crystal	symmetry	case	functional	remark	result
AsP3S6	P21/m	(001)-oriented surface	band alignment (HSE06, as a correction to r²SCAN+rVV10)	about 0.4 eV less on a face of like energy	limiting overpotential available for splitting neutral water on the most stable crystal face at the HSE06 level 0.87 eV
InScCu2O4	P2/m	element: In	r²SCAN	-	mean screening shift of the In 3d5/2 core level 1.53 eV